When rhombohedral Zr₃Te₂S (space group #155) (+0.8% (0001) biaxial strain) is calculated with DFT (PBE), the calculated bandgap energy is 0.0 eV.
We ran DFT (PBEsol) on orthorhombic ordered PtGe₀.₅Si₀.₅ (space group #26) and found that its calculated bandgap energy is 0.0 eV.
When silver subfluoride (Ag₂F) (space group #164) is calculated with revPBE+D3(BJ), the bulk elastic modulus is 97 GPa.
We ran DFT-LDA on tetragonal KLaTi₂O₆ (space group #123) (P4/mmm-type order, 33% pairs of dissimilar atoms) and found that its atomic volume is 11 Å³ per atom.
We ran revPBE on In4GaAs5 (space group R3m) (at 4 GPa) and found that its atomic volume is 28 Å³ per atom.
We ran PET-OMat-S (machine-learned potential) on WTiSi2 (space group Pmc21) (+1% biaxial strain in the (001) plane) and found that its atomic volume is 15 Å³ per atom.
When LiNaClBr (space group R3m) is calculated with r2SCAN meta-GGA, the average electronic part of the relative permittivity is 2.742.
We ran DFT (PBEsol) on Sn6O (space group P-31c) and found that its ρ is 7.465 g/cm^3, its average nearest-neighbor distance is 2.485 Å, its cell parameter a is 5.897 Å, its cell length c is 10.76 Å and its mean radius of the first coordination shell around the tin site is 2.485 Å.
When rhombohedral copper aluminum ditelluride (CuAlTe₂) (space group #160) is calculated with PET-MAD-S 1.6 (machine-learned potential), the formation energy is -0.4 eV per atom.
We ran DFT (PBEsol) on trigonal AgCuAl (space group #156) (+6.75% shear, axes [11̄00] and [112̄0]) (remark: doubtful: the k-mesh, or the interpolation on it, may be too coarse) and found that its density of electronic states g(E) within roughly 0.2 eV on either side of the Fermi level is 0.290 states/eV per atom.
We ran SevenNet-l3i5 (machine-learned potential) on cubic MnRu₂Si (space group #225) (in the unit cell of MnCo₂Si) and found that its lowest q = 0 optical phonon frequency ν_opt (minus sign if imaginary) is 254.0 cm-1.
We ran r2SCAN meta-GGA on 1T-manganese ditelluride (space group #164) (remark: doubtful: it includes the strain energy of another functional's geometry) and found that its energy per atom referenced to the Pa3̄ structure is -101.9 meV per atom.
We ran AM05 on cubic HfTa₃C₄ (space group #221) (in the unit cell of Ta₃NbC₄) and found that its density of electronic states g(E) within roughly 0.2 eV on either side of the Fermi level is 0.267 states/eV per atom.
When rhombohedral Sn₂S₃O₁₂ (space group #148) (-3% biaxial (0001) strain at constant perpendicular cell length) is calculated with HSE06@PBE, the calculated direct gap E_g,dir is 4.466 eV.
When a two-dimensional (2D) nanosheet of scandium(III) telluride (Sc₂Te₃) (+1% uniaxial strain along the shortest lattice vector) is calculated with HSE06 hybrid DFT, the EA is 4.4 eV.
When cubic perovskite barium hafnium sulfide is calculated with MACE-MPA-0 (machine-learned potential), the bulk elastic modulus is 69 GPa.